DFT results

With HSE06+rVV10 on r2SCAN+rVV10 geometries, we obtain for an Ni adatom on substrate-free graphene with a 5/7-ring tilt grain boundary of misorientation 21.8° (remark: not checked against measurements) a cross-layer diffusion barrier starting at the landing site of 4.24 eV. With RPBE on r2SCAN+rVV10 geometries, we obtain for one Cu atom on a substrate-free 1T-ZrS₂ single layer with an isolated S vacancy in the upper atomic plane of S (remark: not checked against measurements) a crossing barrier from the upper face to the lower face, with the landed adatom as initial state of 1.55 eV and an E_a for penetration of the sheet from below, from the landing site of 1.41 eV.